Calculated properties

Hf [P63/mmc], interstitial silicon diffusion by r²SCAN (remark: this method missed its lab check) => height of the highest saddle point above the substitutional configuration of the diffusing atom 2.40 eV
Ta [P42/mnm], Ag migration by the interstitial mechanism by optB86b-vdW on r2SCAN geometries (remark: the same calculation in r2SCAN missed its lab check; a lower path may be missing) => height of the highest saddle point above the substitutional configuration of the diffusing atom 4.52 eV